Calculated properties

With r2SCAN+D3(BJ), we obtain for NiNb2S4Se2 [C2/m] (under +1.2% shear between [001] and [010]) a calculated electronic band gap of 0.00 eV. With HSE06, we obtain for Hf2ZrNi4Si4 [Immm] (-1% uniaxial strain along [001]) a calculated electronic band gap of 0.00 eV. With HSE06+D3(BJ), we obtain for HfTi2Te6 [P-31m] (ordered P-31m structure with 67% unlike-atom pairs) a calculated electronic band gap of 0.00 eV. With WC, we obtain for Nb5Pb [Cmmm] (under +1.2% shear between [001] and [100]) a calculated electronic band gap of 0.00 eV. With HSE06@PBE, we obtain for antifluorite dicalcium germanide a calculated electronic band gap of 1.11 eV. With OFR2, we obtain for NbRu2Ni [P4/mmm] ((100) in-plane biaxial strain of -1.2%) a calculated electronic band gap of 0.00 eV. With DD-RSH-CAM, we obtain for TlRbK2Cl4 [P2/m] a calculated electronic band gap of 6.82 eV. Calculations on CaLaAu2Pb2 [P-3m1] with HSE06 yield a calculated electronic band gap of 0.00 eV. Calculations on Hf2S (dihafnium sulfide) [P63/mmc] (uniaxial strain ε = -0.8% along [1-100]) with r2SCAN yield a calculated electronic band gap of 0.00 eV. With LDA, we obtain for Ti4CN3 [Cmmm] (uniaxial strain ε = +1.6% along [010]) a calculated electronic band gap of 0.00 eV. With PBEsol+U+SOC, we obtain for RbCrS2O8 [P-3] a calculated electronic band gap of 3.05 eV. Calculations on Cd4HgSTe4 [R3m] with r2SCAN+SOC (remark: doubtful: the gap is so narrow that the bands may be crossed or inverted) yield a calculated electronic band gap of 0.07 eV. Calculations on InCl (indium monochloride) [Fm-3m] with LDA yield a calculated electronic band gap of 1.42 eV. With BEEF-vdW, we obtain for La4PdIrSn8 [Cm] a calculated electronic band gap of 0.00 eV. Calculations on Ag4Ba2SrCaBi4 [C2/m] with PBEsol yield a calculated electronic band gap of 0.00 eV. Calculations on Mn3GeSn2 [P6/mmm] (spins antiparallel between neighbouring (0001) planes) with PBEsol+SOC yield a calculated electronic band gap of 0.00 eV. With revTPSS, we obtain for Nb2ZrGeO8 [I-42m] a calculated electronic band gap of 0.00 eV. With HSE06, we obtain for IrCo6Ag5 [Cmmm] a calculated electronic band gap of 0.00 eV. Calculations on C8H6N2O2Se4 [P-1] (-0.8% biaxial strain in the (100) plane) with HSE06+D3(BJ) yield a calculated electronic band gap of 1.32 eV. Calculations on HfGeO4 (hafnium germanate) [Cm] with GW (G0W0@PBEsol) yield a calculated electronic band gap of 4.90 eV. With HSE06, we obtain for Fe8GaN4 [I4/m] a calculated electronic band gap of 0.00 eV. In experiments on ZrSiO4 (phase not stated) at ambient pressure, the band gap is 6.5 eV (approximate). With HSE06, we obtain for reidite (zirconium(IV) silicate) (at 16 gigapascals) a calculated electronic band gap of 6.31 eV. Calculations on CdSnZn2Te4 [Ama2] with r2SCAN yield a calculated electronic band gap of 0.56 eV. Calculations on BeZnGe2N4 [I-4] with LAK yield a calculated electronic band gap of 3.42 eV.